DFT results

SevenNet-l3i5 (machine-learned potential) gives SrAl2Si2 (P-3m1) a formation energy of -0.31 eV/atom.

PBE+D3(BJ) predicts that CrNiO$_4$ (C2/m) has a density of states within about 0.2 eV of the Fermi level of 0.435 states/eV per atom, a spin polarisation near the Fermi level of 95.17 % and a largest spin moment on one atom of 1.879 μB.

PBEsol gives Si replacing Sb in GeSb$_2$Te$_4$ (R$\bar{3}$m) (1 in 8) a density of states within about 0.4 eV of the Fermi level of 0.416 states/eV per atom.

rSCAN predicts that a 2D sheet of ZrHfSe$_4$ (C2/m) (2 layers) has an ionization energy of 5.84 eV.

SevenNet-0 (machine-learned potential) gives Mg replacing Ag in AgYO$_2$ (P6$_3$/mmc) (under +1.2% of biaxial strain in the (0001) plane (on the ordered crystal's own axes), 1 in 8) a substitution energy of -2.48 eV.

WC gives the (0 0 1) facet of AgCa (Cmcm) (4.7 Å film) a work function of 3.19 eV.

HSE06@PBE gives Ge2BiSb3Te8 (Cm) (remark: doubtful: the step to a band edge, which was taken from another method's bands, may not hold here) a theoretical smallest direct gap of 0.355 eV.

PBE gives a neutral vacant Mg site in chalcopyrite SnMgP$_2$ (32-atom cell) (remark: doubtful: the moment doesn't fit the electron count, so bands are partly filled on this k-mesh) a net spin moment of the cell of 1.184 μB and a largest spin moment on one atom of 0.118 μB.